First-principles data

r²SCAN on HSE06 geometries predicts that the lithium-lithium pair (Li_Mg–Li_Mg) in B1 magnesia (charge 0, spin 1, about D2h symmetry, nucleus: O with 6 Mg at 2.10 to 2.17 Å, 2.77 Å from the atom with the most spin, mean of 2 alike) (remark: HSE06, which gave the structure, may spread the hole too far) has a ¹⁷O quadrupole coupling constant of -2.36 MHz and a ∫(ρ↑ − ρ↓) dV over the atom's Voronoi cell of 0.123 electrons.